crystal & space group & functional & optical reflectivity R at 450 nm [%] & optical reflectivity R at 550 nm [%] & optical reflectivity R at 633 nm [%] & optical reflectivity R at 650 nm [%] \\
\hline
Zr2RhGe2 & C2/m & r2SCAN & 46 & 51 & 53 & 53 \\
monoclinic C8H7Cl4N2O2 & P21/m & r2SCAN+rVV10 & 15 & 13 & 11 & 10 \\
LaYMgAg & F-43m & r2SCAN & 47 & 47 & 50 & 54 \\
tetragonal In10GaSn4 & I4/m & r2SCAN & 76 & 64 & 69 & 71 \\
IrAuSn2 & P-3m1 & r2SCAN & 54 & 56 & 57 & 57 \\
Nb5Sn2Ge & I4/mcm & r2SCAN & 49 & 52 & 55 & 55 \\
A7 Sb & - & r2SCAN+rVV10 & 78 & 75 & 70 & 70 \\
orthorhombic Cu3Au2 & Immm & r2SCAN & 57 & 64 & 70 & 71 \\
tetragonal Nb3Mo2Ru & P4/mmm & r2SCAN & 57 & 64 & 65 & 66 \\
tetragonal LaNi4Al8 & I4/mmm & r2SCAN & 52 & 51 & 50 & 51 \\
Cr3Si-type Mo3Al & - & r2SCAN & 56 & 60 & 59 & 59 \\
rhombohedral PuB2C & R-3m & r2SCAN & 42 & 44 & 44 & 44 \\
orthorhombic C3N & Cmmm & r2SCAN+rVV10 & 15 & 16 & 16 & 16 \\
monoclinic Zr3Pd2Ga4 & C2/m & r2SCAN & 48 & 51 & 51 & 52 \\
TiNbPt14 & P4/mmm & r2SCAN & 66 & 68 & 71 & 71 \\
monoclinic Y4BiTe2Se & P2/m & r2SCAN+rVV10 & 26 & 26 & 27 & 28 \\